Calculated properties

OH adsorbed on α-cristobalite SiO2(101) with 2.4 OSiMe3 and 2.4 OH per nm² (coverage 0.61 per nm², intact) was studied in r²SCAN+rVV10 (remark: one of several forms of this termination; at best metastable, as a reacted form is lower in r2SCAN+rVV10), where its minimum H-bond length, surface O-H···O (H···acceptor distance) equals 1.76 Å and its largest change in O–H bond distance upon adsorption equals 0.010 Å.